First-principles data

HfSr2H8 in C2/m, no. 12 / MACE-MPA-0 (machine-learned potential) / lowest zone-center optical phonon frequency (negative if imaginary) -458.8 cm-1
Sn6CuPt3 in R-3m, no. 166 / PET-OMat-S (machine-learned potential) / lowest zone-center optical phonon frequency (negative if imaginary) 34.89 cm-1
Ba5In in P4/mmm / PET-OMat-S (machine-learned potential) / lowest zone-center optical phonon frequency (negative if imaginary) 27.37 cm-1
Bi2Sb2STe5 in R3m / PET-OMat-S+D3(BJ) (machine-learned potential) / lowest zone-center optical phonon frequency (negative if imaginary) 18.52 cm-1
CoAu4Cu3 in P3m1 / PET-OMat-S (machine-learned potential) / lowest zone-center optical phonon frequency (negative if imaginary) 19.58 cm-1
La3SrTe4 in Cmmm, no. 65 / PET-MAD-S 1.6 (machine-learned potential) / lowest zone-center optical phonon frequency (negative if imaginary) -78.46 cm-1
In2AgAu3Sn3 in P3m1 / PET-OMat-S (machine-learned potential) / lowest zone-center optical phonon frequency (negative if imaginary) 20.42 cm-1
GaIn6Sb7 in R3, no. 146 / SevenNet-0+D3(BJ) (machine-learned potential) / lowest zone-center optical phonon frequency (negative if imaginary) 41.58 cm-1